First-principles data

Calculations on AgCu<sub>2</sub>Pt<sub>9</sub> (space group No. 123) with r²SCAN yield a shear modulus G of 71.2 GPa, a modulus of elasticity in tension of 194 GPa, a Poisson's ratio σ of 0.36, a mass density of 18.6 g/cm3, a bulk modulus (K) of 237 GPa and a universal elastic anisotropy index of 0.57.

Calculations on Mo<sub>4</sub>V<sub>2</sub>Nb<sub>5</sub> (space group No. 12) with r²SCAN yield a shear modulus G of 49.4 GPa, a modulus of elasticity in tension of 137 GPa, a Poisson's ratio σ of 0.39, a mass density of 8.85 g/cm3, a bulk modulus (K) of 206 GPa and a universal elastic anisotropy index of 2.9.

With r²SCAN, we obtain for AlNb<sub>2</sub>Ta<sub>8</sub> (space group No. 2) a shear modulus G of 51.6 GPa, a modulus of elasticity in tension of 142 GPa, a Poisson's ratio σ of 0.37, a mass density of 14.1 g/cm3, a bulk modulus (K) of 187 GPa and a universal elastic anisotropy index of 0.47.

Calculations on In<sub>5</sub>Mn<sub>2</sub>Nb<sub>4</sub> (space group No. 10) with r²SCAN yield a shear modulus G of 61.8 GPa, a modulus of elasticity in tension of 155 GPa, a Poisson's ratio σ of 0.26, a mass density of 8.45 g/cm3, a bulk modulus (K) of 107 GPa and a universal elastic anisotropy index of 0.24.